{"compound": "MgO", "system": "boron–boron defect pair (B(Mg)–B(Mg)), charge 0, C2 symmetry", "method": "PBEsol at r2SCAN's lattice", "remark": "the structure may be metastable in r2SCAN", "bond length B-O (the shortest at the defect) [Å]": 1.499, "bond length B-O (the 2nd shortest at the defect) [Å]": 1.500}